Formula & Symmetry & System & experiment & Functional & Remark & Calculated E$_{gap}$ [eV] \\
\hline
orthorhombic lanthanum lutetium oxide & Pnma, no. 62 & - & optical gap 5.6 eV (perovskite) & PBEsol & - & 4.2 \\
cubic strontium titanate & Pm-3m, no. 221 & (001) in-plane biaxial strain of +2%, no out-of-plane cell relaxation & unstrained SrTiO3 (Pm-3m): band gap 3.2 eV (298 K) & GW (G0W0@PBE) & - & 3.0 \\
trigonal RbAu$_3$Se$_2$ & P-3m1, no. 164 & +1.5% uniaxial strain parallel to [0001] & - & GLLB-SC & - & 3.5 \\
Al4AsPSb2 & Fmm2 & - & - & HSE06@PBE & - & 1.4 \\
trigonal NaAu$_3$Se$_2$ & P-3m1, no. 164 & - & - & revPBE & - & 0.9 \\
rhombohedral Rb$_3$AgO$_2$ & R-3c, no. 167 & - & - & PBE & - & 1.7 \\
monoclinic SnGeSi$_6$O$_{16}$ & C2, no. 5 & (010) biaxial strain, ε = +1% & - & PBEsol & - & 3.9 \\
Sb4S4BrI3 & Pm & +0.5% uniaxial strain along [001] & - & HSE06@PBE & doubtful: the step to a band edge, which was taken from another method's bands, may not hold here & 2.2 \\
monoclinic WMo$_2$Pt$_6$ & C2/m, no. 12 & -2.4% uniaxial strain parallel to [001] & - & LDA & - & 0.0 \\
monoclinic LiPS$_3$ & C2/m, no. 12 & -1% uniaxial strain parallel to [010] & - & PBE & - & 1.7 \\
monoclinic TiSi$_2$O$_6$ & C2, no. 5 & (001) in-plane biaxial strain of -3%, no out-of-plane cell relaxation & - & HSE06 & - & 6.1 \\
rhombohedral CaMg & R-3m, no. 166 & R-3m-ordered & - & PBEsol & - & 0.0 \\